rhombohedral Na2PbSnF6 (R3, No. 146)
functional: DFT-r2SCAN
valence-band hole effective mass within the ab plane: 4.9 m0
c-axis hole mass m_h,c: 3.0 m0

C5H16CdCl2O9P2 (P-1)
functional: r2SCAN+rVV10
hole effective mass at 14° from the c* axis: 8.5 m0
hole effective mass m_h* at 23° from [100]: 32 m0
hole mass m_h at 21 degrees from [1−10]: 46 m0

NaVMoO6 (Cm)
functional: DFT-r2SCAN
hole effective mass m_h* at 2° from [100]: 4.7 m0
m_h* (∥ b): 7.7 m0
hole effective mass at 2° from the c* axis: 8.9 m0

orthorhombic CaZnO2 (Pna2_1, No. 33)
functional: DFT-r2SCAN
c-axis hole mass m_h,c: 3.9 m0
effective mass of holes in the a direction: 7.2 m0
m_h* (∥ b): 7.6 m0

monoclinic Tb(SeO3)F (P2_1/m, No. 11)
functional: DFT-r2SCAN
effective mass of holes in the a direction: 0.98 m0
out-of-plane hole effective mass (⊥ ab): 4.1 m0
m_h* (∥ b): 12 m0

monoclinic CsBiMgSe3 (P2_1/m, No. 11)
functional: r2SCAN+rVV10
m_h* (∥ b): 0.48 m0
hole effective mass m_h* at 9° from [100]: 1.7 m0
hole effective mass at 9° from the c* axis: 9.9 m0

Sr3Ga3N5 (P-1)
functional: DFT-r2SCAN
effective hole mass at 37 degrees from the direction perpendicular to the a–c plane: 0.74 m0
hole effective mass m_h* at 18° from [100]: 1.8 m0
effective mass of holes at 33° to the b-axis: 9.9 m0

trigonal barium aluminum silicate (P-3, No. 147)
functional: DFT-r2SCAN
valence-band hole effective mass within the ab plane: 23 m0
c-axis hole mass m_h,c: 3.5 m0

CuMg30ZnO32 (P4/mmm)
functional: DFT-r2SCAN
c-axis hole mass m_h,c: 21 m0

monoclinic Li4CrTi3S8 (Cm, No. 8)
functional: DFT-r2SCAN
m_h* (∥ b): 1.2 m0
c-axis hole mass m_h,c: 1.9 m0

monoclinic CdGaSbO5 (C2/c, No. 15)
functional: DFT-r2SCAN
effective mass of holes in the [101] direction: 2.0 m0
hole mass m_h at 8 degrees from [10−1]: 6.8 m0
m_h* (∥ b): 13 m0

Rb3NaAg2H6 (P-3m1)
functional: DFT-r2SCAN
valence-band hole effective mass within the ab plane: 1.1 m0
c-axis hole mass m_h,c: 7.3 m0

hexagonal dysprosium(III) hydroxide
functional: DFT-r2SCAN
valence-band hole effective mass within the ab plane: 2.3 m0
c-axis hole mass m_h,c: 0.66 m0

tondiite (Cu3Mg(OH)6Cl2)
functional: DFT-r2SCAN
valence-band hole effective mass within the ab plane: 12 m0
c-axis hole mass m_h,c: 16 m0

triclinic C16H12Cl2HgN4O2 (P-1, No. 2)
functional: r2SCAN+rVV10
effective mass of holes in the a direction: 2.1 m0
effective hole mass at 4 degrees from the direction perpendicular to the a–c plane: 14 m0

Na2AgNiBr6 (P1)
functional: r2SCAN+U+rVV10
hole effective mass m_h* at 5° from [001]: 1.4 m0
hole effective mass m_h* at 5° from [100]: 4.0 m0
effective hole mass at 5 degrees from the direction perpendicular to the a–c plane: 8.0 m0

Sr2Mg2Sb3 (C2/m)
functional: r2SCAN+rVV10
m_h* (∥ b): 0.19 m0
hole effective mass m_h* at 17° from [001]: 0.79 m0
effective hole mass along a direction tilted 17° from the normal to the b–c plane: 3.2 m0

CrAt3 (R-3)
functional: r2SCAN+rVV10
valence-band hole effective mass within the ab plane: 0.96 m0
c-axis hole mass m_h,c: 1.7 m0

orthorhombic NH4ZrSnF7 (Pmna, No. 53)
functional: DFT-r2SCAN
m_h* (∥ b): 2.3 m0
c-axis hole mass m_h,c: 8.3 m0
effective mass of holes in the a direction: 14 m0

monoclinic K3PmCl6 (P2_1/c, No. 14)
functional: r2SCAN+rVV10
out-of-plane hole effective mass (⊥ ab): 8.5 m0
m_h* (∥ b): 37 m0
effective mass of holes in the a direction: 38 m0

LuICl2 (C2/m)
functional: r2SCAN+rVV10
hole effective mass at 2° from the c* axis: 3.4 m0
hole effective mass m_h* at 2° from [100]: 12 m0
m_h* (∥ b): 18 m0

perovskite samarium manganite
functional: r2SCAN+U
m_h* (∥ b): 2.0 m0
effective mass of holes in the a direction: 2.5 m0
c-axis hole mass m_h,c: 3.7 m0

monoclinic Sn3Se2S2 (C2/m, No. 12)
functional: r2SCAN+rVV10
hole mass m_h at 3 degrees from [10−1]: 0.62 m0
hole mass m_h at 16 degrees from [101]: 1.3 m0
m_h* (∥ b): 1.6 m0

monoclinic scandium dioxide (C2/m, No. 12)
functional: DFT-r2SCAN
hole effective mass m_h* at 2° from [100]: 1.6 m0
m_h* (∥ b): 2.6 m0
hole effective mass at 2° from the c* axis: 13 m0